DFT results

Q: What does DFT-r2SCAN give for an Ir<sub>i</sub> center in monoclinic HfO<sub>2</sub> (space group P2<sub>1</sub>/c) (net spin 1 μB at charge +2 and 0 μB at charge +1) (remark: the host also self-traps holes; such energies were too low in their lab check)?
A: The vertical emission energy if radiative (hole capture at charge +1) is 0.75 eV and the vertical photoionization energy (hole release from charge +2) is 2.56 eV.

Q: What does DD-r2SCAN give for interstitial Rh in wurtzite GaN (space group P63mc) (net spin 1 μB at charge 0 and 0 μB at charge -1, in a metastable form at charge 0) (remark: such values missed their lab check)?
A: The vertical emission energy if radiative (electron capture at charge 0) is 0.35 eV, the vertical photoionization energy (electron release from charge -1) is 1.51 eV, the vertical emission energy if radiative (hole capture at charge -1) is 2.18 eV and the vertical photoionization energy (hole release from charge 0) is 3.34 eV.